DFT results

RPBE-D3//r²SCAN+rVV10 run on SiI4 adsorbed on Si(100)-(2×1), with one Cl on each dimer atom, coverage 0.85 per nm², intact (remark: not checked against measurements) finished: adsorption energy (negative if bound) = -0.39 eV